1. alpha-bismuth triselenide, Ni in an interstitial position (Ni$_{i}$): r²SCAN+rVV10 Bader charge of the Ni atom in charge state +2 0.72 e, Bader charge of the Ni atom in charge state +1 0.42 e, Bader charge of the Ni atom in charge state 0 0.19 e